First-principles data

compound, symmetry, theory, largest lasting moment of a d shell in the paramagnet [μB], largest instantaneous moment of a d shell [μB], mass enhancement of the quasiparticles
BiZr2Ti2Sb, Cmcm, PBEsol+DMFT, 0.422, 1.743, 1.256
PdPtNi2, P4/mmm, PBEsol+DMFT, 0.437, 1.065, 1.973